Calculated properties

[r2SCAN+rVV10] SiCl4-adsorbed α-cristobalite SiO2 (101) surface, 4.9 single silanol groups/nm², intact molecule, surface coverage 0.61 nm^-2 (remark: this method missed its lab check): adsorption energy, defined as E(adsorbate/surface) − E(surface) − E(free adsorbate) = -0.42 eV
[ωB97M-V//r2SCAN+rVV10] Me2AlCl on H-terminated Si(110) (one H per top-layer Si atom), intact molecule, surface coverage 0.80 nm^-2 (remark: not checked against measurements; counts from the monomer, though the vapour can be largely dimers): adsorption energy, defined as E(adsorbate/surface) − E(surface) − E(free adsorbate) = -0.54 eV
[r2SCAN+rVV10] HI adsorption complex on OH-covered amorphous HfO2, with 6.7 OH groups/nm², intact molecule, surface coverage 0.84 nm^-2 (remark: not checked against measurements; one small patch, and a learned potential made the glass; at best metastable, as a reacted form is lower in r2SCAN+rVV10): adsorption energy, defined as E(adsorbate/surface) − E(surface) − E(free adsorbate) = -0.54 eV
[rev-vdW-DF2//r2SCAN+rVV10] PF3 on hydroxylated α-Al2O3(0001) with 15.3 bridging OH per nm², intact molecule, surface coverage 0.73 nm^-2 (remark: not checked against measurements): adsorption energy, defined as E(adsorbate/surface) − E(surface) − E(free adsorbate) = -0.41 eV
[rev-vdW-DF2] adsorbed SiCl(CH3)3 on Mo(110) (remark: this method missed its lab check): energy of adsorption (negative = exothermic) = -0.68 eV, formation energy relative to CH4(g), SiH4(g), HCl(g) and H2(g) = -1.03 eV